Simulation summary

gaseous La(NH2)(NEtMe)2 (name: amidobis(ethylmethylamido)lanthanum) was studied in ωB97M-V without VV10//ωB97X-D3(BJ), where its permanent electric dipole moment equals 0.36 D.
gaseous Sc(CH3O)2Br was studied in ωB97X-D3(BJ), where its magnitude of the dipole moment equals 4.06 D.
gaseous Ta(SiHCl2)(CH3)3Cl was studied in ωB97X-D3(BJ), where its magnitude of the dipole moment equals 3.27 D.
gaseous Fe(hfac)2 (from the C2/c structure with 4 formula units per primitive unit cell, ordered representation of a disordered crystal) was studied in rev-vdW-DF2, where its dipole moment magnitude equals 0.14 D and its average Fe–O bond length equals 1.918 Å.
gaseous CH3OSi(OCH3)(PH2)OCH3 was studied in ωB97X-D3(BJ), where its magnitude of the dipole moment equals 1.52 D.
Within rev-vdW-DF2, gaseous Ir(C12H15Si)(cod) (C12H15Si has SMILES C[Si](C)(C)[c-]1ccc2ccccc21) (from the crystal with space group Pbca, 8 formula units per primitive cell, hypothetical packing copied from the Co analogue) is found to have a dipole moment magnitude of 0.41 D and an average Ir–C bond length of 2.220 Å.
gaseous Ti(CH3C(O)O)F3 was studied in ωB97X-D3(BJ), where its magnitude of the dipole moment equals 4.22 D.
Within ωB97M-V without VV10//ωB97X-D3(BJ), gaseous PtCp2 (name: bis(cyclopentadienyl)platinum) is found to have a permanent electric dipole moment of 0.00 D.